With r2SCAN+D3(BJ)-ATM, we obtain for vanadium incorporated on the Ti sublattice in Ba2ZrTiO6 (Fm-3m) (1-in-4 replacement) a total magnetic moment per cell of 1 μB and a highest spin moment of any atom of 0.845 μB.
With DFT-PBEsol, we obtain for a (001)-oriented surface of Co2Ni (I41/amd) (5.2 Å slab) a mean NN distance of 2.415 angstrom, a separation of the film's two opposite outermost atomic planes of 3.375 angstrom and a shortest interatomic distance d_min of 2.411 angstrom.
With hybrid DFT (HSE06), we obtain for a (100)-oriented surface of Ba3Pt7Ga2 (C2/m) (9.2 Å slab) a calculated band gap of 0.0 eV.
In experiments on InAs (F-43m), the ionisation energy is 5.42 eV. Calculations on a (001)-oriented surface of InAs (P42/mnm) (8.6 Å slab) with HSEsol yield an ionization energy of 5.5 eV.
Calculations on a neutral Ta vacancy in Ti2NbTa2C5 (R-3m) (40-atom cell, from the pure elements) with PET-MAD-S 1.6 (machine-learned potential) yield a formation energy of 5.6 eV.
With DFT (r2SCAN), we obtain for Mg3Zr4 (P63/m) an a of 8.563 angstrom, a lattice constant c of 5.005 angstrom, a crystal density of 4.575 g/cc, a mean NN distance of 3.113 angstrom and a shortest interatomic distance d_min of 3.111 angstrom.
Calculations on a (110)-oriented surface of MgZrPdCu (F-43m) (6.8 Å slab) with DFT (LDA) (remark: doubtful) yield a density of states N(E) averaged over approximately E_F ± 0.2 eV of 0.659 states/eV per atom.
Calculations on a neutral missing In atom (site 2 of 2) in ScIn2GaO6 (Cm) (calculated in a cell of 30 atoms) with DFT (r2SCAN) yield a mean outward NN displacement Δr around the defect of 0.110 angstrom and a largest displacement of a host atom of 0.330 angstrom.